First-principles data

MnNiGe [P63/mmc], spins 90° spiral by HSE06 → computed band gap 0.00 eV
L10 NiFe, +1.5% [110] uniaxial strain by MEAM (force field) → strain energy Es 0.665 meV atom⁻¹, uniaxial normal stress (compression negative) 1.243 GPa
Mg2SnZnO4 [P2/m], at 8 GPa by HSE06 (remark: doubtful) → orientationally averaged effective hole mass (harmonic average) 0.846 mₑ
MgBe3Se4 [P-43m], under biaxial strain of +3% in the (001) plane by HSE06 → density 3.857 g/cm3, mean distance to the closest neighbouring atom 2.315 angstrom, d_min(Be–first shell) 2.283 angstrom, maximum distance from Be to its first-shell neighbors 2.301 angstrom, strain perpendicular to the (001) plane -2.988 %